Computed values

## AlCl2I adsorbed on the Al/Ir termination of IrAl(110)
detailed balance with unit sticking on optB88-vdW//rev-vdW-DF2 results
remark: the same calculation in rev-vdW-DF2 missed its lab check on binding energies
log₁₀ of the desorption rate coefficient in s⁻¹ at 200 °C: -10.3
log₁₀ of the desorption rate coefficient in s⁻¹ at 300 °C: -5.6
log₁₀ of the desorption rate coefficient in s⁻¹ at 400 °C: -2.3

## Si-Si oxidation step for SiGe in aqueous H2O2 (cluster model: SiH(GeH3)2-SiH3), 3 further explicit waters, etchant at 1 mol/L, one-step oxidation
LC-ωPBE-D3(BJ)/SMD//B3LYP-D4 results
remark: this method missed its lab check
Δ‡G at 25 °C (greatest increase from the reactants or any preceding local minimum): 153.2 kJ mol⁻¹
log10 of the per-bond transition state theory rate in s⁻¹ at 25 °C in 1 M etchant: -14.0

## atomic argon (one atom) on a freestanding monolayer h-BN nanosheet with a single N-site vacancy, the relaxed defect's two sides differ, and one is called the upper, in its physisorption well on the upper side
rev-vdW-DF2 on r2SCAN+rVV10 geometries results
net magnetic moment: 1 μB

## monoclinic Hf1 O4 Zr1 (Pc), N-F pair (N_O–F_O), an ordered alloy, in its lowest form at each charge
HSE06 results
remark: not checked against measurements
relaxation volume (charge state +2, electron reservoir at the VBM): 5.9 Å3
relaxation volume at charge +2, Fermi level at the bottom of the conduction band: 9.4 Å3
sensitivity of the defect formation energy to biaxial tensile strain in the (001) plane, charge state +2, electron chemical potential at the VBM: -79 meV/%
rate of change of formation energy with axial tensile strain, stress applied along [100] only, charge +2, electron chemical potential at the valence band maximum: -12 meV/%

## WO2Br2 adsorbed on W(110)
rev-vdW-DF2 results
remark: this method missed its lab check on binding energies; a bond is so stretched that an adsorbate may be little more than its pieces
harmonic ΔG_ads at 200 °C, 10 Pa: -3.33 eV
harmonic ΔG_ads at 300 °C, 10 Pa: -3.04 eV
harmonic ΔG_ads at 400 °C, 10 Pa: -2.75 eV

## gas-phase reaction Nb(iPr)Cl4 → NbCl4 + iPr
a collision-limit estimate on CCSD(T)//PBE0-D3(BJ) results
remark: not checked against measurements
log10 of an upper bound on the high-pressure rate constant in s⁻¹ at 200 °C: 2.9
log10 of an upper bound on the high-pressure rate constant in s⁻¹ at 300 °C: 5.8
log10 of an upper bound on the high-pressure rate constant in s⁻¹ at 400 °C: 7.8

## pristine (111) facet of Ag, ordered monolayer of the phosphonic acid C10H6F17O3P (R-PO(OH)2 → RPO3H* + ½ H2, R = 1H,1H,2H,2H-perfluorodecyl), 3.47 molecules per nm², 1 per cell
rev-vdW-DF2 results
remark: not checked against measurements
ΔE_rxn per molecule (vs uncoated surface + gas, negative if favourable): -1.71 eV
area-normalised energy of reaction between the uncoated substrate and the vapour (negative when exothermic): -5.9 eV/nm²
φ (uncoated substrate): 4.81 eV

## amorphous InGaZnO4 with 6.9 OH per nm², (dimethylamino)trimethylsilane adsorbed, 1.16 nm² cell
transition-state theory on HSE06-D3(BJ)//r2SCAN+rVV10 results
remark: not checked against measurements; one patch of a glass that a learned potential made; the slab has a lower form
activation energy of non-dissociative desorption at 250 °C (Arrhenius): 0.98 eV
decadic logarithm of the molecular desorption rate constant in s⁻¹ at 150 °C: 7.6
decadic logarithm of the molecular desorption rate constant in s⁻¹ at 250 °C: 9.9
decadic logarithm of the molecular desorption rate constant in s⁻¹ at 350 °C: 11.4
decadic logarithm of the molecular desorption rate constant in s⁻¹ at 450 °C: 12.4

## cubic diamond (C), Ir on a lattice site (Ir_C), charge +1, no free-carrier scattering
PBEsol (partly with r2SCAN force constants) + T-matrix and Boltzmann transport results
remark: the same calculation in r2SCAN missed its lab check on dopants that give free carriers; rough, as it's largely extrapolated to long waves; from a small supercell, whose images affect the defect strongly
phonon thermal conductivity at room temperature and a defect density of 1 × 10²¹ cm⁻³: 92.0 W/(m K)

## P42/mnm SnO2 with [Br_O] = 1.7×10²¹ cm⁻³ (3.12% of O sites), periodic array of neutral dopants, at the undoped r2SCAN lattice, site symmetry m, no spin-orbit coupling
r²SCAN results
remark: not checked against measurements; another form is close in energy, and other methods may prefer it
ΔE_VBM (doped minus undoped, host cores aligned): -0.025 eV
Bloch spectral weight of the VB edge: 82 %
Br character of the VBM: 5.9 %
CBM shift upon doping, with host-core alignment: -0.019 eV
spectral weight P_Km(k) of the conduction band edge state: 96 %
atom-projected weight of Br at the conduction band edge E_C: 2.0 %

## Mn at the Σ9 symmetric tilt GB in fcc Cu with boundary plane (221) and tilt axis [1-10], substituting for Cu, 1.3 solute atoms per nm²
LDA + Landauer transport results
remark: the same calculation in r2SCAN missed its lab check on pure metals' clean boundaries; the functionals differ widely on the added resistance; what a magnetic solute adds depends strongly on the functional; may not be converged
specific resistance for spin-up electrons: 0.496 fΩ m²
spin-down channel area-specific resistance: 0.641 fΩ m²

## hydroxylated wurtzite ZnO(0001), with 5.6 bridging OH per nm², reaction O-ZnEt* + H2O → O-Zn(OH)* + C2H6 (co-reactant's ligand exchange; following O-H* + ZnEt2 → O-ZnEt* + C2H6; the grafted Zn is bonded to one O and one OH of the surface), 1.08 nm² cell
r2SCAN+rVV10 results
remark: the polar slab has an unscreened field
R(H-C) in the transition-state geometry, new bond: 1.37 angstrom
R(Zn-O) in the transition-state geometry, new bond: 2.86 angstrom
TS bond length of the O–H bond that is cleaved: 1.31 angstrom
TS bond length of the Zn–C bond that is cleaved: 2.12 angstrom
lower limit of the transition-state imaginary frequency: 1114 cm-1